Computed values

r2SCAN run on gallium(III) arsenide (GaAs) in F4̄3m, under [110] uniaxial tensile stress finished: Ga-As bond length (most elongated bond of this type) under a tensile strain of 12.5% = 2.584 Å, Ga-As bond length (most elongated bond of this type) under a tensile strain of 15% = 2.613 Å, Ga-As bond length (most elongated bond of this type) under a tensile strain of 17.5% = 2.643 Å, Ga-As bond length (most elongated bond of this type) under a tensile strain of 20% = 2.674 Å, Ga-As bond length (most elongated bond of this type) under a tensile strain of 22.5% = 2.705 Å, Ga-As bond length (most elongated bond of this type) under a tensile strain of 25% = 2.730 Å